DFT results

Compound & Space group & Case & lab value & Functional & Remark & Result \\
\hline
BaIn2Te4 & P4/nbm & - & - & r2SCAN meta-GGA & - & enthalpy of formation -0.98 eV per atom \\
ZrTi4NbN6 & P3m1 & - & - & HSE06 hybrid DFT & - & DOS within ~0.4 eV of E_F 0.329 states/eV per atom \\
Ti4CSb2 & I4/mmm & (001) surface, 7.0 Å film & - & r2SCAN meta-GGA & - & specific surface energy 0.71 J/m2 \\
PtAu4Ag4 & I4/mmm & (100) surface, 8.5 Å film & - & r2SCAN meta-GGA & - & WF 4.39 eV \\
MnCoO4 & C2/m & - & - & rVV10 & doubtful; without LO-TO splitting & highest optical phonon frequency at Γ 584 cm-1 \\
Ti3MnFe2 & P4/mmm & - & - & optB88-vdW & - & DOS within ~0.4 eV of E_F 0.692 states/eV per atom; max. atomic spin moment m_s 0.001 Bohr magnetons \\
Ti4TaGe3 & I4/mcm & - & - & r2SCAN meta-GGA & - & DOS within ~0.4 eV of E_F 0.748 states/eV per atom \\
ordered Ga0.5Al0.5Sb & Pca2_1 & (110) surface, 10.6 Å film & - & rev-vdW-DF2 & doubtful: it includes the strain energy of another functional's geometry & specific surface energy 0.83 J/m2 \\
Hf2ZrSiC4 & P3m1 & (11-20) surface, 7.0 Å film & - & HSE12s & - & computed electronic band gap 1.54 eV \\
Ga3Al2N3SbAs & Cm & - & - & DFT (PBEsol) & - & volume 15.5 Å^3/atom \\
CuSbS2 & C2/c & (110) surface, 14.7 Å film & bulk CuSbS2 (Pnma): smallest direct gap = 1.6 eV (300 K, optical absorption) & SOGGA & - & computed minimum direct band gap 0.312 eV \\
Zr2TiGa2 & P4/mbm & - & - & r2SCAN+D3(BJ)-ATM & - & total magnetic moment per atom 0.44 Bohr magnetons per atom \\
K2CdGeSe4 & - & film with its surfaces parallel to the (100) planes, about 8 Å thick (on the ordered crystal's own axes) & - & DFT-LDA & - & ionization potential 5.63 eV \\
Pt2Cu & I4/mmm & (001) surface, 5.6 Å film & - & PET-OMat-S (machine-learned potential) & - & specific surface energy 1.82 J/m2 \\
ordered Rb0.5Na0.5HgBr3 & R-3 & - & - & r2SCAN meta-GGA & doubtful & directionally averaged hole effective mass (harmonic mean) 1.717 m₀ \\
IrBiSe & P2_13 & - & - & r2SCAN meta-GGA & - & enthalpy of formation -0.33 eV per atom \\
IrCoGe4 & P4/mmm & - & - & DFT (PBEsol) & - & enthalpy of formation -0.22 eV per atom \\
TiPtGa & P63/mmc & Ta substituting for Ti, 1 in 12 & - & r2SCAN-L & - & DOS within ~0.4 eV of E_F 0.659 states/eV per atom \\
InSnSe3 & P-31m & ultrathin sheet, 1 layer & - & HSE06+D3 & - & cleaving energy 0.18 J/m2 \\
Ta2WMoO11 & R3m & - & - & r2SCAN+rVV10 & - & cell length a 5.642 Å; c-axis length 24.95 Å \\
ordered NaBa0.5Sr0.5BO3 & Cm & - & - & GW (G₀W₀@r2SCAN) & - & computed electronic band gap 6.28 eV \\
GaB4P4Sb & I-4 & neutral interstitial H (H_i), 30-atom cell, from the pure elements & - & r2SCAN meta-GGA & - & E_f 2.00 eV \\
K2TeSe3 & P21/c & (001) surface, 6.3 Å film & - & r2SCAN meta-GGA & - & conduction band minimum below the vacuum level 3.08 eV \\
Al6P5Sb & P3m1 & - & - & PET-MAD-S 1.6 (machine-learned potential) & - & polycrystalline shear modulus in the Voigt-Reuss-Hill approximation 41.26 GPa; VRH-averaged elastic modulus E 104.3 GPa; elastic stiffness constant C11 132.5 GPa; elastic stiffness constant C12 46.06 GPa; elastic stiffness constant C13 38.24 GPa; elastic stiffness constant C33 153.4 GPa \\